When CHf2N (Pmmn) is calculated with DFT-PBE, the atomic volume is 12 A^3/atom.
When AuBiOSe (R3m) is calculated with MACE-MPA-0 (machine-learned potential), the atomic volume is 22 A^3/atom.